First-principles data

| formula | symmetry | case | method | work function φ [eV] |
|---|---|---|---|---|
| Li₄RhH₄ | I4/m | (101)-oriented surface | DFT (PBEsol) | 2.81 |
| La₆Rh₅ | Pnnm | (001)-oriented surface | r2SCAN meta-GGA | 2.43 |
| ZrNi₂Si₂ | I4/mmm | (105)-oriented surface, spin polarisation off | r2SCAN meta-GGA | 4.10 |
| Sc₂Zr₇N₁₀ | C2/m | (101̄)-oriented surface | r2SCAN meta-GGA | 2.30 |
| InGe₆Se₈ | R3̄ | (0001)-oriented surface | r2SCAN+rVV10 | 5.52 |
| rocksalt YS | - | (001)-oriented surface | r2SCAN meta-GGA | 2.25 |
| Ni₇Pt₄Te | I4/mmm | (001)-oriented surface | r2SCAN meta-GGA | 4.47 |
| hexagonal Sb₂Te | P3̄m1 | (011̄1)-oriented surface | r2SCAN+D4 | 4.25 |
| UHf2C3 | P-3m1 | (01-12) surface | r2SCAN meta-GGA | 2.93 |
| Fe₄Co₃ | R3̄m | (101̄7)-oriented surface | r2SCAN meta-GGA | 4.86 |
| Sc₂Os | Pnma | (102)-oriented surface | r2SCAN meta-GGA | 3.19 |
| Ti₃BO | Pnma | (100)-oriented surface | r2SCAN meta-GGA | 3.76 |
| KLa₂Te₃ | P6₃/mmc | (0001)-oriented surface | r2SCAN+rVV10 | 1.00 |
| NiAs-type PtSn | P63/mmc | (21-30) surface | r2SCAN meta-GGA | 4.64 |
| Rh₅Cu | P4/mmm | (102)-oriented surface | r2SCAN meta-GGA | 4.97 |
| RuGe | Pm3̄m | (211)-oriented surface | r2SCAN meta-GGA | 4.72 |
| Sc4MgCu4Zn | P4/m | (130) surface | r2SCAN meta-GGA | 3.68 |
| YNi₄Ru | Cmmm | (201)-oriented surface | r2SCAN meta-GGA | 4.09 |
| Sc2Co3Al9 | C2/c | (010) surface, no spin | r2SCAN meta-GGA | 3.48 |
| FeCo₂BeSi₂ | Cmmm | (151)-oriented surface | r2SCAN meta-GGA | 4.87 |
| NiIr₃ | P6₃/mmc | (112̄0)-oriented surface | r2SCAN meta-GGA | 5.07 |
| Pr3Nd2Ge3 | P63/mcm | (0001) surface | r2SCAN meta-GGA | 2.35 |
| MgHf₂N₃ | P3̄m1 | (101̄3)-oriented surface | r2SCAN meta-GGA | 2.86 |
| Ni₃CuZn₄ | P4/mmm | (110)-oriented surface, spin polarisation off | r2SCAN meta-GGA | 4.58 |
| Pt₂Ge₅ | C2/c | (301̄)-oriented surface | r2SCAN meta-GGA | 4.52 |
| CoGaSn | R3̄m | (0001)-oriented surface, spin polarisation off | r2SCAN meta-GGA | 4.53 |
| Ti₃VC₃N | I4₁32 | (100)-oriented surface | r2SCAN meta-GGA | 3.73 |
| LiScRh₄Ga₂ | R3̄m | (112̄3)-oriented surface | r2SCAN meta-GGA | 3.86 |
| MgFe2Ir4Be | I41/amd | (110) surface | r2SCAN meta-GGA | 4.78 |
| ZnSnP₂ | R3̄m | (0001)-oriented surface | r2SCAN+rVV10 | 5.74 |
| Cu₃Hg₂Al₂ | I4/mmm | (001)-oriented surface | r2SCAN meta-GGA | 4.50 |
| Ti2Ta2AlC3 | P63/mmc | (10-12) surface | r2SCAN meta-GGA | 4.00 |